Computed values

Formula	Symmetry	System	Method	Remark	Direction-averaged ordinary low-field Hall coefficient R$_H$ at 295 K (negative for electrons) [×10⁻¹⁰ m³/C]
Ca$_5$Pd$_2$	C2/c	r2SCAN structure, axes b < c < a	r²SCAN + Boltzmann transport with a constant mean free path	this method missed its lab check; the bands' parts of the mean Hall coefficient nearly cancel, so unequal scattering could change even its sign	-3.54